Calculated properties

SiOCH, modeled as methylated amorphous SiO2 with 2.8 Si-CH3 and 1.4 OH per nm², aniline adsorbed, 1.45 nm² surface unit cell by ωB97M-V//r²SCAN+rVV10 (remark: not checked against measurements; one patch of a glass that a learned potential made; the slab may have a lower form) => molecular ΔE_ads (negative for binding) -0.98 eV